DFT results

At the PET-OMat-S+D3(BJ) (machine-learned potential) level, a sheet of InGaS2 shows a formation energy of -0.57 eV per atom.
At the PBEsol level, Zn2STe in P-4m2 shows a volume of 23.3 Å³ per atom.
At the PBE level, In3Mg3SiGe in Pm (1/1 superlattice) shows a density of states within about 0.4 eV of the Fermi level of 0.368 states/eV per atom.
According to LDA, Sb2FeGaO6 in R3 (remark: not the ground state) has a mean electron effective mass of 2.68 electron masses.
At the PET-OMat-S (machine-learned potential) level, Ni2SeS in R3m (1 + 1 superlattice) shows a formation energy of -0.31 eV per atom.
According to PBEsol, Mo2TiHfCN3 in P3m1 (2/2 superlattice) has a volume of 10.4 Å³ per atom.
According to HSE06, a sheet of WSTe (180°-twisted bilayer with S in the hollow position) has a calculated band gap of 0.48 eV.
According to GLLB-SC, a sheet of MoTe2 (double layer, interlayer rotation 180°, Te at the Mo top site) has a calculated smallest direct gap of 1.482 eV.
At the PBE level, Al2AsP in P3m1 (2/2 superlattice) shows a hole mass (harmonic mean over directions) of 0.338 m_e.
At the LDA level, a sheet of PtClBr (two monolayers in the same orientation, bromine above chlorine) shows a calculated band gap of 0.00 eV.
At the LDA level, NiCoPt2Fe2Mn2 in Pm (1/1 superlattice) shows a spin polarisation near the Fermi level of -3.62 % and a largest spin moment on one atom of 2.714 μB.
According to r²SCAN, InGaAsBi in Pmm2 (remark: doubtful: it includes the strain energy of another functional's geometry) has a formation energy of -0.17 eV per atom.
At the optB88-vdW level, a sheet of WS2 shows an electron affinity of 4.15 eV.
At the HSEsol level, a sheet of GaTe (parallel bilayer, Te-on-Te stacking) shows a calculated smallest direct gap of 2.159 eV.
At the PET-OMat-S (machine-learned potential) level, Co2IrPdSi4 in Pm (1/1 superlattice) shows a volume of 13.2 Å³ per atom.
At the HSE06@PBE level, a sheet of PbCl2 shows an ionization potential of 8.05 eV.
At the PBE level, NbTaN2 in Imm2 (3/3 superlattice) shows a volume of 10.9 Å³ per atom.
According to r²SCAN, HfZrTa2Se8 in P2/m has a density of states within about 0.4 eV of the Fermi level of 0.383 states/eV per atom.
According to HSEsol, a sheet of GeSb2STe3 (bilayer, 180° twist, Te on top of Te) (remark: doubtful: the step to a band edge, which was taken from another method's bands, may not hold here) has a work function of 4.35 eV.
At the LDA level, Mo3W in P4/mmm shows a density of states within about 0.4 eV of the Fermi level of 0.606 states/eV per atom.
According to HSE06@PBE, ZrCl4 in P2/c has a calculated band gap of 5.17 eV.
According to MACE-MPA-0 (machine-learned potential), TaInSe2 in P-6m2 has a volume of 24.2 Å³ per atom.
According to MACE-MPA-0 (machine-learned potential), CuSrBaO2Te in P4mm (1/1 superlattice) has a shear modulus (Hill average) of 31.76 GPa, a Young's modulus (Hill average) of 80.77 GPa, a highest zone-centre vibration of the computed cell of 427.3 cm⁻¹, a Poisson's ratio (Hill average) of 0.272, a longitudinal speed of sound in a polycrystal of 4.158 km/s and a transverse speed of sound in a polycrystal of 2.328 km/s.
At the PBEsol level, TiCoSi in Pnma shows a calculated band gap of 0.00 eV.